DFT results

monoclinic ZrO2 [P21/c], Se on O's site, charge -1, spin 1/2, on the O site with 3 Zr at a mean 2.09 Å, about C1 symmetry, nucleus: Se with 4 Zr at 2.48 to 2.96 Å and 3 O at 2.68 to 2.79 Å, part of the defect, 2.49 Å from the atom with the most spin / HSE06 hybrid DFT (remark: the isotropic part lacks core polarization; in a test radical the isotropic part was over 25% off the all-electron value) / smallest-magnitude principal Se-77 HFCC -20.5 MHz / selenium-77 hyperfine interaction tensor eigenvalue with the second-largest absolute value -21.8 MHz / largest-magnitude principal value of the ⁷⁷Se hyperfine tensor -26.0 MHz